Calculated properties

Ti7Mn2 in C2/m, No. 12 | GGA-PBEsol | calculated band gap: 0.00 eV
In4PSb3 in I-42m, on the lattice of In4AsSb3 | HSE06 hybrid DFT | calculated band gap: 0.31 eV